First-principles data

Q: What does r2SCAN+rVV10 with HSE06 band edges give for R3c BiAlO3(11-20) on Fd-3m Si(110)?
A: The valence-band offset (BiAlO₃ minus Si) is -2.79 eV and the conduction-band offset (BiAlO₃ minus Si) is -0.225 eV.